Relaxed structures from a DFT study of the etch step (*Si)(*SiH)2SiH + H2O(g) + H2O(g) → (*SiH)2SiH(OH) + *SiH + H2O(g) (H2O breaking the Si-Si back bond, with a second H2O as the proton's relay) on Si(110), with one H on each top Si atom

They can include metastable forms, forms that only their symmetry keeps from distorting, and reference structures, such as a clean host or a free molecule. Many lattices were held, and may come from another functional. Learned potentials proposed many of the starting structures, and made any amorphous part.

A slab (28 H, 2 O and 60 Si atoms), relaxed in r2SCAN+rVV10 with the first 24 atoms held:
90
Lattice="11.531 0 0 0 10.8715 0 0 0 27.5" pbc="T T F"
H 0 0.874 6
H 3.844 0.874 6
H 7.687 0.874 6
H 1.922 3.203 6
H 5.766 3.203 6
H 9.609 3.203 6
H 0 6.309 6
H 3.844 6.309 6
H 7.687 6.309 6
H 1.922 8.639 6
H 5.766 8.639 6
H 9.609 8.639 6
Si 0 0 7.214
Si 3.844 0 7.214
Si 7.687 0 7.214
Si 1.922 4.077 7.214
Si 5.766 4.077 7.214
Si 9.609 4.077 7.214
Si 0 5.436 7.214
Si 3.844 5.436 7.214
Si 7.687 5.436 7.214
Si 1.922 9.513 7.214
Si 5.766 9.513 7.214
Si 9.609 9.513 7.214
Si 0 1.369 9.118
Si 3.853 1.363 9.12
Si 7.679 1.363 9.12
Si 1.929 2.716 9.124
Si 9.603 2.716 9.124
Si 0 6.798 9.124
Si 3.848 6.789 9.13
Si 7.683 6.79 9.13
Si 5.765 8.148 9.12
Si 1.926 8.152 9.126
Si 9.605 8.152 9.126
Si 5.766 2.734 9.152
Si 0 0.008 11.031
Si 3.851 0.019 11.045
Si 7.68 0.018 11.046
Si 1.933 4.081 11.038
Si 9.598 4.081 11.037
Si 0 5.419 11.027
Si 3.874 5.412 11.038
Si 7.658 5.412 11.036
Si 1.925 9.529 11.032
Si 5.766 9.527 11.02
Si 9.607 9.529 11.033
Si 5.766 4.015 11.14
Si 0.001 1.387 12.935
Si 3.942 1.434 12.927
Si 7.591 1.433 12.927
Si 1.957 2.7 12.94
Si 9.575 2.7 12.938
Si 0.001 6.761 12.949
Si 3.849 6.803 12.929
Si 7.683 6.803 12.926
Si 1.91 8.137 12.925
Si 9.623 8.135 12.926
Si 5.766 8.166 12.934
Si 5.767 2.918 13.255
Si 3.81 10.835 14.746
Si 7.726 10.833 14.746
Si 0.001 0.012 14.825
Si 9.578 4.055 14.847
Si 1.892 9.506 14.823
Si 5.767 9.531 14.848
Si 9.644 9.504 14.824
Si 1.954 4.054 14.85
Si 0.001 5.375 14.855
Si 3.682 5.643 14.96
Si 7.847 5.643 14.956
Si 5.766 5.263 15.949
H 3.132 6.665 15.914
H 8.397 6.666 15.911
H 3.694 0.8 16.01
H 7.842 0.799 16.008
H 0 0.848 16.067
H 1.973 3.202 16.082
H 9.56 3.203 16.078
H -0.001 6.241 16.075
H 1.901 8.701 16.08
H 5.768 8.671 16.074
H 9.634 8.699 16.081
H 4.974 1.151 16.633
H 6.566 1.152 16.636
H 5.766 2.671 16.995
O 5.766 3.898 17.049
O 5.769 1.516 17.108
H 5.758 6.28 17.062
H 5.759 4.197 17.965

A slab (28 H, 2 O and 60 Si atoms), relaxed in r2SCAN+rVV10 with the first 24 atoms held:
90
Lattice="11.531 0 0 0 10.8715 0 0 0 27.5" pbc="T T F"
H 0 0.874 6
H 3.844 0.874 6
H 7.687 0.874 6
H 1.922 3.203 6
H 5.766 3.203 6
H 9.609 3.203 6
H 0 6.309 6
H 3.844 6.309 6
H 7.687 6.309 6
H 1.922 8.639 6
H 5.766 8.639 6
H 9.609 8.639 6
Si 0 0 7.214
Si 3.844 0 7.214
Si 7.687 0 7.214
Si 1.922 4.077 7.214
Si 5.766 4.077 7.214
Si 9.609 4.077 7.214
Si 0 5.436 7.214
Si 3.844 5.436 7.214
Si 7.687 5.436 7.214
Si 1.922 9.513 7.214
Si 5.766 9.513 7.214
Si 9.609 9.513 7.214
Si 0 1.358 9.129
Si 3.839 1.357 9.126
Si 7.692 1.356 9.126
Si 1.921 2.719 9.13
Si 5.766 2.702 9.094
Si 9.61 2.719 9.129
Si 0 6.795 9.129
Si 3.841 6.798 9.132
Si 7.69 6.799 9.131
Si 1.919 8.157 9.129
Si 5.766 8.153 9.125
Si 9.612 8.157 9.129
Si 1.926 4.082 11.046
Si 5.767 4.073 10.976
Si 9.607 4.082 11.045
Si 0 5.436 11.048
Si 3.85 5.433 11.05
Si 7.683 5.434 11.049
Si 5.766 9.515 11.042
Si 3.841 10.868 11.046
Si 7.691 10.869 11.047
Si 0 0.008 11.056
Si 1.918 9.51 11.053
Si 9.613 9.51 11.053
Si 5.77 2.692 12.849
Si 0 1.391 12.965
Si 3.841 1.364 12.961
Si 7.694 1.358 12.966
Si 1.934 2.736 12.972
Si 9.596 2.737 12.972
Si 3.863 6.775 12.986
Si 7.67 6.779 12.983
Si 11.53 6.784 12.974
Si 1.93 8.133 12.964
Si 9.602 8.139 12.967
Si 5.766 8.155 12.959
H 5.771 3.699 13.943
Si 11.529 0.006 14.852
Si 1.956 4.092 14.89
Si 9.578 4.09 14.892
Si 0.001 5.402 14.877
Si 1.912 9.525 14.856
Si 5.771 9.521 14.868
Si 9.613 9.529 14.862
Si 3.842 10.854 14.859
Si 7.689 10.868 14.879
Si 3.775 5.588 15.025
Si 7.769 5.599 15.023
Si 5.78 4.775 16.021
H 3.304 6.634 15.99
H 8.244 6.646 15.984
H 3.82 0.845 16.084
H 0.001 0.858 16.08
H 7.691 0.86 16.098
H 1.927 3.202 16.093
H 9.599 3.201 16.093
H 0.002 6.282 16.086
H 5.762 8.643 16.082
H 1.893 8.692 16.096
H 9.645 8.691 16.097
O 5.819 3.139 16.212
H 5.69 2.762 17.105
H 5.763 5.4 17.382
H 5.051 0.862 17.837
O 5.364 1.573 18.41
H 4.625 1.752 19.001

A slab (28 H, 2 O and 60 Si atoms), relaxed in r2SCAN+rVV10 with the first 24 atoms held:
90
Lattice="11.531 0 0 0 10.8715 0 0 0 27.5" pbc="T T F"
H 0 0.874 6
H 3.844 0.874 6
H 7.687 0.874 6
H 1.922 3.203 6
H 5.766 3.203 6
H 9.609 3.203 6
H 0 6.309 6
H 3.844 6.309 6
H 7.687 6.309 6
H 1.922 8.639 6
H 5.766 8.639 6
H 9.609 8.639 6
Si 0 0 7.214
Si 3.844 0 7.214
Si 7.687 0 7.214
Si 1.922 4.077 7.214
Si 5.766 4.077 7.214
Si 9.609 4.077 7.214
Si 0 5.436 7.214
Si 3.844 5.436 7.214
Si 7.687 5.436 7.214
Si 1.922 9.513 7.214
Si 5.766 9.513 7.214
Si 9.609 9.513 7.214
Si 0 1.359 9.125
Si 3.845 1.359 9.126
Si 7.687 1.359 9.127
Si 1.922 2.716 9.125
Si 5.766 2.717 9.122
Si 9.609 2.717 9.126
Si 0 6.796 9.125
Si 3.844 6.797 9.126
Si 7.688 6.796 9.125
Si 1.922 8.154 9.126
Si 5.767 8.153 9.125
Si 9.609 8.154 9.126
Si 7.686 0.001 11.046
Si 1.923 4.08 11.038
Si 5.767 4.079 11.035
Si 9.607 4.078 11.042
Si 3.845 5.436 11.042
Si 7.687 5.437 11.041
Si 11.53 5.435 11.041
Si 1.924 9.512 11.045
Si 5.767 9.51 11.046
Si 9.607 9.513 11.043
Si 0 10.869 11.042
Si 3.846 10.87 11.044
Si 1.923 2.712 12.949
Si 3.854 1.367 12.957
Si 7.683 1.365 12.961
Si 11.527 1.364 12.954
Si 5.769 2.737 12.96
Si 9.606 2.723 12.962
Si 3.845 6.783 12.968
Si 7.688 6.782 12.968
Si 11.529 6.798 12.958
Si 1.925 8.148 12.96
Si 5.767 8.144 12.962
Si 9.605 8.151 12.959
Si 1.917 4.095 14.844
Si 5.776 4.08 14.89
Si 9.607 4.086 14.875
Si 3.851 5.42 14.887
Si 7.689 5.43 14.894
Si 11.524 5.431 14.865
Si 1.916 9.525 14.862
Si 5.769 9.514 14.869
Si 9.61 9.525 14.863
Si 3.845 10.855 14.856
Si 7.686 10.864 14.867
Si 11.528 10.869 14.859
H 5.78 3.126 16.035
H 0.001 0.865 16.077
H 3.839 0.852 16.079
H 7.683 0.857 16.087
H 1.882 3.205 16.055
H 9.622 3.212 16.086
H 0.011 6.298 16.081
H 3.814 6.303 16.089
H 7.708 6.327 16.084
H 5.763 8.644 16.085
H 1.909 8.665 16.083
H 9.624 8.659 16.08
H 3.115 3.204 17.504
O 5.861 4.994 17.909
H 4.219 2.258 17.951
H 5.12 4.388 18.097
O 3.79 3.088 18.186
H 5.776 5.701 18.555

A slab (28 H, 2 O and 60 Si atoms), relaxed in r2SCAN+rVV10 with the first 24 atoms held:
90
Lattice="11.531 0 0 0 10.8715 0 0 0 27.5" pbc="T T F"
H 0 0.874 6
H 3.844 0.874 6
H 7.687 0.874 6
H 1.922 3.203 6
H 5.766 3.203 6
H 9.609 3.203 6
H 0 6.309 6
H 3.844 6.309 6
H 7.687 6.309 6
H 1.922 8.639 6
H 5.766 8.639 6
H 9.609 8.639 6
Si 0 0 7.214
Si 3.844 0 7.214
Si 7.687 0 7.214
Si 1.922 4.077 7.214
Si 5.766 4.077 7.214
Si 9.609 4.077 7.214
Si 0 5.436 7.214
Si 3.844 5.436 7.214
Si 7.687 5.436 7.214
Si 1.922 9.513 7.214
Si 5.766 9.513 7.214
Si 9.609 9.513 7.214
Si 0 1.359 9.126
Si 3.843 1.359 9.126
Si 7.687 1.36 9.126
Si 1.921 2.717 9.126
Si 5.765 2.716 9.121
Si 9.609 2.717 9.127
Si 0 6.796 9.126
Si 3.843 6.797 9.126
Si 7.688 6.797 9.125
Si 1.921 8.154 9.126
Si 5.766 8.154 9.126
Si 9.609 8.154 9.126
Si 3.844 -0.001 11.044
Si 7.686 -0.001 11.043
Si 1.922 4.079 11.042
Si 5.765 4.081 11.03
Si 9.608 4.079 11.042
Si -0.001 5.436 11.043
Si 3.844 5.437 11.043
Si 7.687 5.437 11.04
Si 1.922 9.513 11.044
Si 5.765 9.511 11.046
Si 9.608 9.512 11.045
Si -0.001 10.87 11.043
Si 5.762 2.735 12.949
Si 3.847 1.366 12.957
Si 7.681 1.371 12.953
Si 11.529 1.364 12.956
Si 1.921 2.719 12.959
Si 9.608 2.722 12.962
Si -0.001 6.794 12.962
Si 3.844 6.789 12.968
Si 7.685 6.78 12.969
Si 5.768 8.147 12.963
Si 9.604 8.147 12.96
Si 1.923 8.15 12.96
Si 7.685 10.857 14.849
Si 1.919 4.084 14.869
Si 5.765 4.083 14.871
Si 9.605 4.087 14.874
Si 3.843 5.422 14.881
Si 7.683 5.428 14.893
Si 11.529 5.424 14.869
Si 1.922 9.525 14.863
Si 5.761 9.518 14.869
Si 9.612 9.522 14.864
Si 0.001 10.866 14.861
Si 3.844 10.868 14.866
H 5.736 3.132 16.016
H 0.004 0.864 16.077
H 3.85 0.862 16.086
H 7.698 0.858 16.071
H 1.915 3.209 16.082
H 9.616 3.207 16.083
H 0.001 6.298 16.083
H 3.836 6.299 16.091
H 7.697 6.321 16.085
H 1.918 8.66 16.082
H 5.769 8.656 16.09
H 9.604 8.661 16.086
H 6.494 1.688 17.513
O 6.163 4.903 18.127
H 6.173 3.939 18.258
O 6.271 2.051 18.379
H 5.33 5.19 18.512
H 6.952 1.712 18.97

A slab (28 H, 2 O and 60 Si atoms), relaxed in r2SCAN+rVV10 with the first 24 atoms held:
90
Lattice="11.531 0 0 0 10.8715 0 0 0 27.5" pbc="T T F"
H 0 0.874 6
H 3.844 0.874 6
H 7.687 0.874 6
H 1.922 3.203 6
H 5.766 3.203 6
H 9.609 3.203 6
H 0 6.309 6
H 3.844 6.309 6
H 7.687 6.309 6
H 1.922 8.639 6
H 5.766 8.639 6
H 9.609 8.639 6
Si 0 0 7.214
Si 3.844 0 7.214
Si 7.687 0 7.214
Si 1.922 4.077 7.214
Si 5.766 4.077 7.214
Si 9.609 4.077 7.214
Si 0 5.436 7.214
Si 3.844 5.436 7.214
Si 7.687 5.436 7.214
Si 1.922 9.513 7.214
Si 5.766 9.513 7.214
Si 9.609 9.513 7.214
Si 0 1.358 9.126
Si 3.844 1.359 9.127
Si 7.688 1.36 9.125
Si 1.922 2.716 9.127
Si 5.766 2.717 9.122
Si 9.61 2.718 9.126
Si 0 6.796 9.126
Si 3.844 6.798 9.125
Si 7.688 6.796 9.128
Si 1.921 8.154 9.126
Si 5.766 8.154 9.126
Si 9.61 8.152 9.126
Si 1.923 4.079 11.041
Si 5.767 4.082 11.032
Si 9.609 4.08 11.041
Si 0.001 5.437 11.042
Si 3.845 5.438 11.04
Si 7.688 5.438 11.048
Si 1.921 9.514 11.043
Si 5.769 9.51 11.048
Si 9.607 9.508 11.046
Si 3.845 10.868 11.044
Si 7.688 10.87 11.041
Si 11.528 10.87 11.043
Si 7.687 1.373 12.948
Si 5.764 2.73 12.949
Si 3.845 1.369 12.952
Si 11.529 1.365 12.956
Si 1.92 2.72 12.958
Si 9.61 2.729 12.962
Si 0.001 6.793 12.962
Si 3.845 6.797 12.96
Si 7.688 6.769 12.988
Si 5.775 8.146 12.967
Si 9.604 8.141 12.961
Si 1.922 8.153 12.958
Si 7.699 10.861 14.842
Si 1.917 4.089 14.866
Si 5.754 4.078 14.866
Si 9.611 4.072 14.888
Si 3.839 5.427 14.864
Si 7.684 5.406 14.917
Si 11.524 5.424 14.87
Si 1.921 9.524 14.865
Si 5.77 9.526 14.869
Si 9.617 9.519 14.86
Si 0.003 10.868 14.863
Si 3.845 10.864 14.855
H 5.688 3.15 16.03
H 0.003 0.863 16.081
H 3.839 0.865 16.074
H 7.732 0.871 16.056
H 1.923 3.214 16.079
H 9.652 3.178 16.08
H 3.841 6.297 16.079
H 7.68 6.314 16.099
H 11.527 6.297 16.083
H 1.928 8.66 16.085
H 5.772 8.672 16.095
H 9.605 8.665 16.086
H 6.592 0.981 17.571
H 5.181 1.516 17.745
O 7.408 3.962 17.899
H 6.91 3.151 18.11
O 6.037 1.477 18.188
H 7.697 4.308 18.748

A slab (26 H, 1 O and 60 Si atoms), relaxed in r2SCAN+rVV10 with the first 24 atoms held:
87
Lattice="11.531 0 0 0 10.8715 0 0 0 27.5" pbc="T T F"
H 0 0.874 6
H 3.844 0.874 6
H 7.687 0.874 6
H 1.922 3.203 6
H 5.766 3.203 6
H 9.609 3.203 6
H 0 6.309 6
H 3.844 6.309 6
H 7.687 6.309 6
H 1.922 8.639 6
H 5.766 8.639 6
H 9.609 8.639 6
Si 0 0 7.214
Si 3.844 0 7.214
Si 7.687 0 7.214
Si 1.922 4.077 7.214
Si 5.766 4.077 7.214
Si 9.609 4.077 7.214
Si 0 5.436 7.214
Si 3.844 5.436 7.214
Si 7.687 5.436 7.214
Si 1.922 9.513 7.214
Si 5.766 9.513 7.214
Si 9.609 9.513 7.214
Si 0 1.36 9.126
Si 3.84 1.359 9.124
Si 7.691 1.359 9.124
Si 1.921 2.72 9.128
Si 5.766 2.71 9.112
Si 9.61 2.719 9.128
Si 0 6.793 9.127
Si 3.842 6.797 9.13
Si 7.689 6.797 9.13
Si 1.919 8.154 9.128
Si 5.765 8.151 9.123
Si 9.613 8.153 9.127
Si 1.923 4.081 11.045
Si 5.765 4.08 11.012
Si 9.608 4.081 11.045
Si 0 5.438 11.049
Si 3.844 5.436 11.049
Si 7.686 5.436 11.049
Si 1.915 9.51 11.047
Si 5.766 9.513 11.036
Si 9.617 9.51 11.047
Si 3.84 10.863 11.035
Si 7.692 10.863 11.035
Si 0 0.01 11.05
Si 5.766 2.672 12.878
Si 3.834 1.345 12.954
Si 7.697 1.345 12.953
Si 0 1.387 12.963
Si 1.935 2.731 12.968
Si 9.596 2.731 12.967
Si 0 6.788 12.975
Si 3.854 6.788 12.973
Si 7.677 6.789 12.973
Si 1.925 8.147 12.965
Si 9.607 8.147 12.965
Si 5.765 8.155 12.952
H 5.765 3.571 14.074
Si 0 0.011 14.858
Si 1.953 4.088 14.885
Si 9.578 4.089 14.884
Si 0 5.4 14.873
Si 1.912 9.531 14.866
Si 5.765 9.52 14.86
Si 9.619 9.531 14.866
Si 3.842 10.861 14.871
Si 7.688 10.86 14.87
Si 3.754 5.601 15.003
Si 7.776 5.602 15.002
H 3.277 6.646 15.967
H 8.254 6.647 15.966
H -0.001 0.87 16.081
H 3.853 0.87 16.078
H 7.675 0.87 16.077
H 1.941 3.205 16.09
H 9.59 3.206 16.089
Si 5.766 4.916 16.067
H 0 6.275 16.086
H 5.765 8.635 16.071
H 1.887 8.687 16.097
H 9.644 8.688 16.097
H 5.765 3.459 16.348
O 5.767 5.604 17.576
H 5.768 6.564 17.617

A slab (26 H, 1 O and 60 Si atoms), relaxed in r2SCAN+rVV10 with the first 24 atoms held:
87
Lattice="11.531 0 0 0 10.8715 0 0 0 27.5" pbc="T T F"
H 0 0.874 6
H 3.844 0.874 6
H 7.687 0.874 6
H 1.922 3.203 6
H 5.766 3.203 6
H 9.609 3.203 6
H 0 6.309 6
H 3.844 6.309 6
H 7.687 6.309 6
H 1.922 8.639 6
H 5.766 8.639 6
H 9.609 8.639 6
Si 0 0 7.214
Si 3.844 0 7.214
Si 7.687 0 7.214
Si 1.922 4.077 7.214
Si 5.766 4.077 7.214
Si 9.609 4.077 7.214
Si 0 5.436 7.214
Si 3.844 5.436 7.214
Si 7.687 5.436 7.214
Si 1.922 9.513 7.214
Si 5.766 9.513 7.214
Si 9.609 9.513 7.214
Si 0 1.36 9.127
Si 3.84 1.359 9.124
Si 7.691 1.359 9.124
Si 1.921 2.719 9.128
Si 5.766 2.71 9.111
Si 9.611 2.719 9.128
Si 0 6.793 9.127
Si 3.842 6.797 9.13
Si 7.689 6.797 9.13
Si 1.919 8.154 9.127
Si 5.766 8.151 9.123
Si 9.612 8.154 9.127
Si 1.923 4.081 11.045
Si 5.766 4.08 11.009
Si 9.608 4.081 11.045
Si 0 5.438 11.049
Si 3.845 5.435 11.049
Si 7.686 5.436 11.049
Si 1.916 9.51 11.048
Si 5.766 9.512 11.037
Si 9.616 9.509 11.048
Si 3.84 10.863 11.036
Si 7.692 10.862 11.035
Si 0 0.009 11.051
Si 5.766 2.672 12.874
Si 3.834 1.347 12.952
Si 7.697 1.345 12.953
Si 0 1.386 12.963
Si 1.935 2.731 12.967
Si 9.596 2.73 12.966
Si 0.001 6.788 12.975
Si 3.856 6.788 12.973
Si 7.677 6.787 12.974
Si 1.926 8.146 12.966
Si 9.606 8.146 12.966
Si 5.766 8.155 12.954
H 5.766 3.576 14.066
Si 0 0.011 14.858
Si 1.952 4.088 14.885
Si 9.579 4.086 14.883
Si 0 5.4 14.874
Si 1.914 9.532 14.866
Si 5.765 9.521 14.861
Si 9.619 9.531 14.867
Si 3.843 10.863 14.869
Si 7.688 10.861 14.871
Si 3.759 5.595 15.001
Si 7.777 5.599 15.004
H 3.29 6.639 15.971
H 8.253 6.642 15.969
H 0.001 0.87 16.081
H 3.854 0.873 16.076
H 7.676 0.871 16.077
H 1.942 3.205 16.09
H 9.592 3.203 16.089
Si 5.768 4.892 16.059
H 11.527 6.273 16.087
H 5.761 8.638 16.074
H 1.892 8.688 16.097
H 9.646 8.688 16.098
H 5.777 3.432 16.317
O 5.761 5.556 17.58
H 5.707 6.514 17.635

A slab (26 H, 1 O and 60 Si atoms), relaxed in r2SCAN+rVV10 with the first 24 atoms held:
87
Lattice="11.531 0 0 0 10.8715 0 0 0 27.5" pbc="T T F"
H 0 0.874 6
H 3.844 0.874 6
H 7.687 0.874 6
H 1.922 3.203 6
H 5.766 3.203 6
H 9.609 3.203 6
H 0 6.309 6
H 3.844 6.309 6
H 7.687 6.309 6
H 1.922 8.639 6
H 5.766 8.639 6
H 9.609 8.639 6
Si 0 0 7.214
Si 3.844 0 7.214
Si 7.687 0 7.214
Si 1.922 4.077 7.214
Si 5.766 4.077 7.214
Si 9.609 4.077 7.214
Si 0 5.436 7.214
Si 3.844 5.436 7.214
Si 7.687 5.436 7.214
Si 1.922 9.513 7.214
Si 5.766 9.513 7.214
Si 9.609 9.513 7.214
Si 0 1.359 9.127
Si 3.84 1.359 9.124
Si 7.691 1.358 9.124
Si 1.921 2.72 9.128
Si 5.766 2.709 9.11
Si 9.61 2.719 9.128
Si 0 6.794 9.127
Si 3.842 6.797 9.13
Si 7.689 6.797 9.13
Si 1.919 8.154 9.128
Si 5.766 8.151 9.123
Si 9.612 8.154 9.127
Si 1.923 4.081 11.045
Si 5.765 4.081 11.007
Si 9.607 4.081 11.044
Si 0 5.438 11.049
Si 7.686 5.436 11.05
Si 1.916 9.509 11.049
Si 5.766 9.512 11.038
Si 9.616 9.509 11.049
Si 3.84 10.863 11.036
Si 7.692 10.862 11.036
Si 0 0.008 11.051
Si 3.845 5.436 11.05
Si 5.766 2.674 12.872
Si 3.835 1.346 12.954
Si 7.696 1.345 12.954
Si 0 1.386 12.963
Si 1.936 2.73 12.966
Si 9.596 2.729 12.965
Si 0 6.789 12.974
Si 3.858 6.788 12.976
Si 7.674 6.788 12.975
Si 1.927 8.146 12.967
Si 9.605 8.146 12.967
Si 5.765 8.159 12.958
H 5.765 3.581 14.061
Si 0 0.01 14.857
Si 1.954 4.089 14.882
Si 9.578 4.088 14.881
Si 0 5.4 14.871
Si 1.914 9.532 14.867
Si 5.765 9.515 14.873
Si 9.617 9.532 14.867
Si 3.846 10.86 14.87
Si 7.685 10.859 14.87
Si 3.754 5.604 15.009
Si 7.777 5.603 15.008
H 3.282 6.642 15.979
H 8.251 6.642 15.977
H 0 0.869 16.08
H 3.85 0.872 16.076
H 7.679 0.872 16.076
H 1.939 3.205 16.088
H 9.593 3.205 16.087
Si 5.766 4.893 16.052
H 0 6.272 16.085
H 5.765 8.631 16.079
H 1.888 8.689 16.098
H 9.644 8.689 16.099
H 5.766 3.421 16.293
O 5.767 5.656 17.53
H 5.769 5.091 18.306

A slab (26 H, 1 O and 60 Si atoms), relaxed in r2SCAN+rVV10 with the first 24 atoms held:
87
Lattice="11.531 0 0 0 10.8715 0 0 0 27.5" pbc="T T F"
H 0 0.874 6
H 3.844 0.874 6
H 7.687 0.874 6
H 1.922 3.203 6
H 5.766 3.203 6
H 9.609 3.203 6
H 0 6.309 6
H 3.844 6.309 6
H 7.687 6.309 6
H 1.922 8.639 6
H 5.766 8.639 6
H 9.609 8.639 6
Si 0 0 7.214
Si 3.844 0 7.214
Si 7.687 0 7.214
Si 1.922 4.077 7.214
Si 5.766 4.077 7.214
Si 9.609 4.077 7.214
Si 0 5.436 7.214
Si 3.844 5.436 7.214
Si 7.687 5.436 7.214
Si 1.922 9.513 7.214
Si 5.766 9.513 7.214
Si 9.609 9.513 7.214
Si 0 1.36 9.127
Si 3.84 1.359 9.123
Si 7.692 1.359 9.123
Si 1.921 2.72 9.128
Si 5.766 2.71 9.11
Si 9.611 2.72 9.128
Si 0.001 6.792 9.127
Si 3.842 6.796 9.131
Si 7.69 6.797 9.131
Si 5.766 8.15 9.121
Si 1.918 8.153 9.128
Si 9.614 8.154 9.128
Si 1.924 4.082 11.045
Si 5.766 4.085 11.006
Si 9.608 4.082 11.045
Si 1.914 9.508 11.049
Si 5.766 9.51 11.034
Si 9.618 9.508 11.049
Si 3.839 10.858 11.03
Si 7.694 10.859 11.031
Si 0 0.01 11.052
Si 0.001 5.44 11.051
Si 3.844 5.438 11.053
Si 7.688 5.438 11.052
Si 3.832 1.34 12.945
Si 7.701 1.34 12.947
Si 5.767 2.661 12.857
Si 0.001 1.391 12.963
Si 1.938 2.733 12.967
Si 9.595 2.734 12.967
Si 0 6.788 12.98
Si 3.856 6.788 12.981
Si 7.676 6.788 12.98
Si 1.926 8.148 12.97
Si 9.606 8.147 12.97
Si 5.766 8.156 12.952
H 5.764 3.562 14.052
Si 0.001 0.019 14.859
Si 1.96 4.086 14.887
Si 9.572 4.086 14.888
Si 0.001 5.395 14.876
Si 1.911 9.537 14.87
Si 5.767 9.514 14.862
Si 9.621 9.536 14.87
Si 3.847 10.859 14.864
Si 7.686 10.859 14.866
Si 3.752 5.617 15.023
Si 7.779 5.616 15.021
H 5.707 2.68 15.963
H 3.227 6.662 15.961
H 8.301 6.662 15.958
H 0 0.878 16.082
H 3.867 0.882 16.064
H 7.666 0.88 16.066
H 1.939 3.197 16.087
H 9.59 3.198 16.089
Si 5.765 4.94 16.097
H 0.002 6.268 16.089
H 5.765 8.632 16.071
H 1.887 8.7 16.104
H 9.648 8.698 16.103
O 5.768 3.373 16.627
H 5.77 5.713 17.368

A slab (26 H, 1 O and 60 Si atoms), relaxed in r2SCAN+rVV10 with the first 24 atoms held:
87
Lattice="11.531 0 0 0 10.8715 0 0 0 27.5" pbc="T T F"
H 0 0.874 6
H 3.844 0.874 6
H 7.687 0.874 6
H 1.922 3.203 6
H 5.766 3.203 6
H 9.609 3.203 6
H 0 6.31 6
H 3.844 6.31 6
H 7.687 6.31 6
H 1.922 8.639 6
H 5.766 8.639 6
H 9.609 8.639 6
Si 0 0 7.214
Si 3.844 0 7.214
Si 7.687 0 7.214
Si 1.922 4.077 7.214
Si 5.766 4.077 7.214
Si 9.609 4.077 7.214
Si 0 5.436 7.214
Si 3.844 5.436 7.214
Si 7.687 5.436 7.214
Si 1.922 9.513 7.214
Si 5.766 9.513 7.214
Si 9.609 9.513 7.214
Si 0.001 1.359 9.128
Si 3.839 1.357 9.125
Si 7.691 1.358 9.125
Si 1.921 2.72 9.129
Si 5.765 2.707 9.104
Si 9.61 2.719 9.128
Si 0 6.794 9.128
Si 3.841 6.797 9.132
Si 7.689 6.798 9.131
Si 1.918 8.155 9.129
Si 5.765 8.151 9.123
Si 9.613 8.155 9.128
Si 1.924 4.082 11.047
Si 5.764 4.077 10.996
Si 9.607 4.082 11.044
Si 7.683 5.435 11.049
Si 5.764 9.512 11.037
Si 9.617 9.509 11.05
Si 3.839 10.863 11.039
Si 7.692 10.861 11.036
Si 0.001 0.009 11.054
Si 0 5.438 11.05
Si 3.847 5.435 11.052
Si 1.916 9.508 11.051
Si 7.691 1.349 12.95
Si 5.763 2.679 12.862
Si 3.838 1.347 12.957
Si 0.001 1.39 12.965
Si 1.939 2.731 12.969
Si 9.593 2.729 12.964
Si 0 6.785 12.978
Si 3.86 6.784 12.982
Si 7.672 6.788 12.975
Si 1.927 8.143 12.97
Si 9.605 8.145 12.968
Si 5.765 8.16 12.958
H 5.77 3.609 14.023
Si 0.001 0.012 14.857
Si 1.957 4.08 14.892
Si 9.571 4.088 14.879
Si 0.001 5.395 14.877
Si 1.915 9.533 14.867
Si 5.761 9.52 14.87
Si 9.618 9.535 14.866
Si 3.842 10.867 14.878
Si 7.684 10.86 14.864
Si 3.744 5.615 15.028
Si 7.779 5.619 15.019
H 3.233 6.664 15.966
H 8.302 6.661 15.959
H -0.001 0.869 16.082
H 3.844 0.873 16.085
H 7.685 0.869 16.076
H 1.937 3.196 16.096
H 9.581 3.201 16.086
Si 5.759 4.947 16.08
H 11.526 6.267 16.091
H 5.769 8.633 16.075
H 1.881 8.694 16.1
H 9.643 8.698 16.102
O 5.662 3.333 16.452
H 6.453 2.912 16.802
H 5.785 5.73 17.353

A slab (26 H, 1 O and 60 Si atoms), relaxed in r2SCAN+rVV10 with the first 24 atoms held:
87
Lattice="11.531 0 0 0 10.8715 0 0 0 27.5" pbc="T T F"
H 0 0.874 6
H 3.844 0.874 6
H 7.687 0.874 6
H 1.922 3.203 6
H 5.766 3.203 6
H 9.609 3.203 6
H 0 6.309 6
H 3.844 6.309 6
H 7.687 6.309 6
H 1.922 8.639 6
H 5.766 8.639 6
H 9.609 8.639 6
Si 0 0 7.214
Si 3.844 0 7.214
Si 7.687 0 7.214
Si 1.922 4.077 7.214
Si 5.766 4.077 7.214
Si 9.609 4.077 7.214
Si 0 5.436 7.214
Si 3.844 5.436 7.214
Si 7.687 5.436 7.214
Si 1.922 9.513 7.214
Si 5.766 9.513 7.214
Si 9.609 9.513 7.214
Si 0 1.359 9.127
Si 3.839 1.357 9.125
Si 7.691 1.357 9.125
Si 1.921 2.719 9.128
Si 5.765 2.706 9.104
Si 9.61 2.719 9.128
Si -0.001 6.794 9.127
Si 3.841 6.797 9.131
Si 7.688 6.797 9.131
Si 1.918 8.155 9.128
Si 5.765 8.151 9.123
Si 9.611 8.155 9.128
Si 1.924 4.081 11.045
Si 5.764 4.074 10.997
Si 9.606 4.08 11.044
Si -0.001 5.436 11.047
Si 3.847 5.433 11.049
Si 7.682 5.433 11.049
Si 1.915 9.51 11.048
Si 5.765 9.512 11.037
Si 9.614 9.509 11.05
Si 3.84 10.864 11.041
Si 7.69 10.865 11.04
Si -0.001 0.009 11.052
Si 5.765 2.678 12.867
Si 3.838 1.349 12.96
Si 7.693 1.348 12.96
Si 0 1.387 12.965
Si 1.936 2.73 12.967
Si 9.594 2.729 12.967
Si 3.857 6.787 12.973
Si 7.67 6.785 12.975
Si 11.529 6.785 12.974
Si 1.925 8.142 12.963
Si 9.603 8.141 12.966
Si 5.764 8.16 12.956
H 5.763 3.629 14.015
Si -0.001 0.006 14.855
Si 1.955 4.086 14.884
Si 9.576 4.082 14.886
Si 11.53 5.398 14.873
Si 1.915 9.529 14.861
Si 5.765 9.518 14.869
Si 9.615 9.529 14.863
Si 3.843 10.86 14.874
Si 7.686 10.861 14.876
Si 3.75 5.612 15.013
Si 7.779 5.606 15.014
Si 5.764 4.885 16.038
H 8.272 6.649 15.97
H 3.253 6.655 15.967
H 3.836 0.86 16.087
H 7.689 0.862 16.088
H 11.53 0.862 16.08
H 1.941 3.203 16.09
H 9.594 3.2 16.091
H 11.529 6.273 16.085
H 5.764 8.629 16.073
H 1.888 8.687 16.093
H 9.645 8.688 16.096
O 5.781 3.254 16.377
H 5.63 3.034 17.3
H 5.759 5.595 17.356
